Calculated properties

- GaCl3 (gallium chloride), 2D sheet: HSE06 mean in-plane stiffness (2D Young's modulus) 30.94 N/m
- InCl3 (indium chloride), 2D sheet: PBEsol mean in-plane stiffness (2D Young's modulus) 17.51 N/m